Formula, Symmetry, System, Theory, Work function [eV]
V₄Cr₅, "I4/mmm, No. 139", "(100) surface, 8.6 Å film", HSE06, 3.68
Pd₃In, "Pmmn, No. 59", "(100) surface, 4.6 Å film", r2SCAN+SOC, 4.77